SevenNet-0 (machine-learned potential) predicts that Au5Mn (Pmmn) has a wavenumber of the lowest-lying optical phonon at the Brillouin zone centre (negative if imaginary) of 32.04 cm^-1.